Computed values

1. polar orthorhombic (Pca21) HfO2 with Ba on 3.12% of the cation sites and compensating vacancies on 1.56% of the O sites, (001) film at +1% biaxial strain, one quasi-random Hf31BaO63 cell, uniform polarization reversal with oxygen crossing the cation planes, through Pbcm: DFT (LDA) (remark: the same calculation in r2SCAN+rVV10 missed its lab check; real films switch at far lower fields) intrinsic coercive field from the maximum slope of the switching path, forward 19.4 MV/cm, intrinsic coercive field from the maximum slope of the switching path, backward 18.3 MV/cm
2. o-ZrO2 (Pca21) with 6.25 cation % La filled layer by layer into adjacent cation planes stacked along [001] and compensating vacancies at 1.56% of the O positions, zero stress, Zr30La2O63 supercell, homogeneous switching via Pbcm with O atoms crossing the cation planes: r2SCAN+rVV10 (remark: this method missed its lab check; real films switch at far lower fields) intrinsic coercive field from the maximum slope of the switching path, forward 12.7 MV/cm, intrinsic coercive field from the maximum slope of the switching path, backward 13.3 MV/cm
3. La,Ce-codoped polar orthorhombic (Pca2_1) HfO2 with La on 6.25% and Ce on 3.12% of the cation sites and compensating vacancies on 1.56% of the O sites, unstressed, one Hf29La2CeO63 SQS, uniform polarization inversion, polar → tetragonal → reversed polar: DFT-r2SCAN (remark: the same calculation in r2SCAN+rVV10 missed its lab check; the tetragonal structure is distorted; real films switch at far lower fields) intrinsic coercive field from the maximum slope of the switching path, forward 22.6 MV/cm, intrinsic coercive field from the maximum slope of the switching path, backward 10.2 MV/cm
4. vacancy-compensated Gd-doped Pca2₁ ZrO2, Gd on 6.25% of cation sites and vacancies on 1.56% of O sites, Zr30Gd2O63 SQS (one configuration), (001) film strained biaxially by -2%, collective polarization reversal, anions crossing the cation planes, Pbcm-mediated: r2SCAN+rVV10 (remark: this method missed its lab check; real films switch at far lower fields) intrinsic coercive field from the maximum slope of the switching path, forward 15.5 MV/cm, intrinsic coercive field from the maximum slope of the switching path, backward 13.6 MV/cm
5. polar orthorhombic (Pca21) HfO2 with Al on 6.25% of the cation sites and compensating vacancies on 1.56% of the O sites, (111) film at +1% biaxial strain, one quasi-random Hf30Al2O63 cell, uniform polarization reversal through the tetragonal structure: DFT-PBEsol (remark: the same calculation in r2SCAN+rVV10 missed its lab check; the tetragonal structure is distorted; real films switch at far lower fields) intrinsic coercive field from the maximum slope of the switching path, forward 11.2 MV/cm, intrinsic coercive field from the maximum slope of the switching path, backward 7.8 MV/cm
6. polar orthorhombic (Pca21) Hf0.5Zr0.5O2 with Mg on 3.12% of the cation sites and compensating vacancies on 1.56% of the O sites, (111) film at -2% biaxial strain, one quasi-random Zr16Hf15MgO63 cell, uniform polarization reversal with oxygen crossing the cation planes, through Pbcm: DFT-PBEsol (remark: the same calculation in r2SCAN+rVV10 missed its lab check; real films switch at far lower fields) intrinsic coercive field from the maximum slope of the switching path, forward 15.3 MV/cm, intrinsic coercive field from the maximum slope of the switching path, backward 15.6 MV/cm
7. La,Ti-codoped polar orthorhombic (Pca2_1) Hf0.5Zr0.5O2 with La on 6.25% and Ti on 3.12% of the cation sites and compensating vacancies on 1.56% of the O sites, unstressed, a single quasi-random Zr15Hf14La2TiO63 supercell, uniform P reversal in which polar and spacer layers trade places: DFT (LDA) (remark: the same calculation in r2SCAN+rVV10 missed its lab check; real films switch at far lower fields) intrinsic coercive field from the maximum slope of the switching path, forward 9.2 MV/cm, intrinsic coercive field from the maximum slope of the switching path, backward 8.7 MV/cm
8. vacancy-compensated Cd-doped Pca2₁ HfO2, Cd on 9.38% of cation sites and vacancies on 4.69% of O sites, zero external stress, single Hf29Cd3O61 SQS cell, concerted ferroelectric switching by O migration across the cation layers via Pbcm: DFT (LDA) (remark: the same calculation in r2SCAN+rVV10 missed its lab check; includes an atom's hop to another site; real films switch at far lower fields) intrinsic coercive field from the maximum slope of the switching path, forward 18.4 MV/cm, intrinsic coercive field from the maximum slope of the switching path, backward 22.7 MV/cm